{"formula": "IrCu4Al5", "sg": "P4/m", "xc": "LAK", "enthalpy of formation [eV atom⁻¹]": -0.38}
{"formula": "Na2HfWO6", "sg": "R-3", "xc": "r2SCAN+D3(BJ)", "enthalpy of formation [eV atom⁻¹]": -2.77}
{"formula": "Mn2GeSe4", "sg": "Cmmm", "xc": "r2SCAN", "remark": "not the ground state", "enthalpy of formation [eV atom⁻¹]": -0.59}
{"formula": "In2GaN2As", "sg": "P3m1", "xc": "rev-vdW-DF2", "enthalpy of formation [eV atom⁻¹]": -0.06}
{"formula": "WTiRuNi", "sg": "Pmmm", "xc": "PBEsol", "enthalpy of formation [eV atom⁻¹]": -0.17}
{"formula": "ZrRh2Cu", "sg": "P4/mmm", "xc": "PBEsol", "enthalpy of formation [eV atom⁻¹]": -0.61}
{"formula": "Th2NPO", "sg": "P3m1", "xc": "LDA", "enthalpy of formation [eV atom⁻¹]": -2.56}
{"formula": "In2GeS", "sg": "R-3m", "xc": "MS0", "enthalpy of formation [eV atom⁻¹]": -0.10}
{"formula": "CaIr2SiSn", "sg": "I4mm", "xc": "r2SCAN", "enthalpy of formation [eV atom⁻¹]": -0.74}
{"formula": "MgGe2S2Se", "sg": "Immm", "xc": "PBEsol", "enthalpy of formation [eV atom⁻¹]": -0.62}
{"formula": "Si2TeS3", "sg": "C2", "xc": "PET-MAD-S 1.6 (machine-learned potential)", "enthalpy of formation [eV atom⁻¹]": -0.58}
{"formula": "half-Heusler ScRhTe", "xc": "SCAN", "remark": "doubtful: it includes the strain energy of another functional's geometry", "enthalpy of formation [eV atom⁻¹]": -1.28}
{"formula": "Hg2Al", "sg": "P21/m", "xc": "r2SCAN", "remark": "doubtful: it relaxed to a cell whose proportions differ from the given one's by over 8%", "enthalpy of formation [eV atom⁻¹]": 0.12}
{"formula": "SnPt2S2Te3Se", "sg": "Cm", "xc": "HSE06+D3(BJ)", "remark": "doubtful: it relaxed to a cell whose proportions differ from the given one's by over 8%", "enthalpy of formation [eV atom⁻¹]": -0.46}
{"formula": "Mo2Si3C5", "sg": "R3m", "xc": "r2SCAN", "enthalpy of formation [eV atom⁻¹]": 0.12}
{"formula": "W2NbSb", "sg": "P42/mmc", "xc": "SOGGA11", "enthalpy of formation [eV atom⁻¹]": 0.13}
{"formula": "SrAl2P2", "sg": "P63/mmc", "xc": "LDA", "enthalpy of formation [eV atom⁻¹]": -0.77}
{"formula": "titanium nitride", "sg": "P63/mmc", "experiment": "TiN (cubic, Fm-3m): formation enthalpy = -338 kJ/mol (298 K)", "xc": "RPA@PBEsol", "remark": "doubtful: it includes the strain energy of another functional's geometry", "enthalpy of formation [eV atom⁻¹]": -1.56}
{"formula": "Sr5CaAs4P2", "sg": "Amm2", "xc": "r2SCAN+rVV10", "enthalpy of formation [eV atom⁻¹]": -1.29}
{"formula": "Hf2TaInC", "sg": "P4/mmm", "xc": "r2SCAN", "enthalpy of formation [eV atom⁻¹]": -0.43}
{"formula": "TaNbW8Mo2", "sg": "Cm", "xc": "rSCAN", "remark": "doubtful: it includes the strain energy of another functional's geometry", "enthalpy of formation [eV atom⁻¹]": -0.06}
{"formula": "CuBiO2", "sg": "C2/m", "xc": "MACE-MPA-0 (machine-learned potential)", "enthalpy of formation [eV atom⁻¹]": -1.01}
{"formula": "Y2AgAu3In2", "sg": "P-4m2", "xc": "HSE06", "enthalpy of formation [eV atom⁻¹]": -0.69}
{"formula": "MoNiGa", "sg": "Imma", "xc": "PET-OMat-S (machine-learned potential)", "enthalpy of formation [eV atom⁻¹]": -0.21}
{"formula": "ordered Mo0.5W0.5V2", "sg": "F-43m", "xc": "MACE-MPA-0 (machine-learned potential)", "enthalpy of formation [eV atom⁻¹]": -0.01}
{"formula": "CsAuCuTe2", "sg": "Cmme", "xc": "PBEsol", "enthalpy of formation [eV atom⁻¹]": -0.36}
{"formula": "AlZrCN", "sg": "R3m", "xc": "r2SCAN", "enthalpy of formation [eV atom⁻¹]": -0.93}
{"formula": "Sr2Au", "sg": "Fm-3m", "xc": "OFR2", "enthalpy of formation [eV atom⁻¹]": -0.47}
{"formula": "ordered Sr0.75Ca1.25As", "sg": "C2", "xc": "SCAN+rVV10", "enthalpy of formation [eV atom⁻¹]": -1.01}
{"formula": "Sc2SnSi3O11", "sg": "P1", "xc": "optB88-vdW", "remark": "doubtful: it includes the strain energy of another functional's geometry", "enthalpy of formation [eV atom⁻¹]": -2.89}
{"formula": "Nb3TiCN3", "sg": "P4mm", "xc": "HSE06", "remark": "doubtful: it includes the strain energy of another functional's geometry", "enthalpy of formation [eV atom⁻¹]": -1.13}
{"formula": "Zr3Ti2NbN6", "sg": "P3m1", "xc": "vdW-DF3-opt1", "remark": "doubtful: it includes the strain energy of another functional's geometry", "enthalpy of formation [eV atom⁻¹]": -1.87}